Simulation summary

Al₄Cu₃W (No. 65) was studied in LDA (remark: doubtful: it includes the strain energy of another functional's geometry), where its formation energy equals -0.15 eV per atom.
NbCu2Ag (P4/mmm) was studied in r2SCAN+SOC, where its formation energy equals 0.11 eV per atom.
GaPdY₂ (No. 123) was studied in MACE-MPA-0 (machine-learned potential), where its formation energy equals -0.75 eV per atom.
Within HSE06, BaNi2Pb2O7 (I4/mmm) (remark: not the ground state) is found to have a formation energy of -1.30 eV per atom.
Within LDA, Al₂Au₄BiSb₂Sn₃ (No. 121) is found to have a formation energy of -0.05 eV per atom.
Within PBEsol, Na2MgHgF6 (R3) is found to have a formation energy of -2.56 eV per atom.
Within vdW-DF-cx, AlIrTa (No. 189) (remark: doubtful: it includes the strain energy of another functional's geometry) is found to have a formation energy of -0.66 eV per atom.
Within LDA, Cu₂Se₂SiTe (No. 44) (remark: doubtful: it includes the strain energy of another functional's geometry) is found to have a formation energy of -0.19 eV per atom.
AuGe₂Zr (No. 129) was studied in OFR2, where its formation energy equals -0.45 eV per atom.
Within PET-OMAD-S (machine-learned potential), ClLi₂RbSe (No. 107) is found to have a formation energy of -1.48 eV per atom.
Within PBEsol, N₂PRb (No. 140) is found to have a formation energy of 0.12 eV per atom.
Ga₃InSeTe₃ (No. 156) was studied in r2SCAN+D3(BJ), where its formation energy equals -0.48 eV per atom.
Within PET-OMat-S+D3(BJ) (machine-learned potential), Hg₄Se₃Te (No. 6) is found to have a formation energy of -0.11 eV per atom.
GaSe (No. 225) was studied in HSE06+D3(BJ) (remark: doubtful: it includes the strain energy of another functional's geometry), where its formation energy equals -0.44 eV per atom. Measurements on GaSe (phase not stated) find a formation enthalpy of -35 kcal/mol (298 K, combustion calorimetry).
Within PBEsol, AlInPSb (No. 8) is found to have a formation energy of -0.19 eV per atom.
Al₂Cu₂S₃Se (No. 5) was studied in r2SCAN+D3(BJ)-ATM, where its formation energy equals -0.95 eV per atom.
Within HSE06, BaGe₄Sb₄Sr (No. 10) (remark: doubtful: it includes the strain energy of another functional's geometry) is found to have a formation energy of -0.31 eV per atom.
Within LDA, Hf2TaW2N5 (P3m1) is found to have a formation energy of -1.26 eV per atom.
Ga₂SeTe (No. 99) was studied in LDA, where its formation energy equals -0.29 eV per atom.
Cd₂Se₄TeZn₃ (No. 160) was studied in r2SCAN, where its formation energy equals -0.72 eV per atom.
Within r2SCAN, As₄Rh₄SSe₃ (No. 146) is found to have a formation energy of -0.68 eV per atom.
Within PBEsol, Ba₂BrO₃Tl (No. 129) is found to have a formation energy of -1.99 eV per atom.
Within PBEsol+D3(BJ), MgS₃Si (No. 148) is found to have a formation energy of -1.06 eV per atom.
Ba₃Cu₂Mg₂P₄ (No. 164) was studied in PBEsol, where its formation energy equals -0.85 eV per atom.